First-principles data

According to r²SCAN, La₃AuZn₂ (space group P4/mmm) has an absorption cross section per unit volume of a small sphere in water from 400 to 700 nm of 23 μm²/μm³ and an absorption cross section per unit volume of a small sphere in water from 700 to 1350 nm of 5.2 μm²/μm³.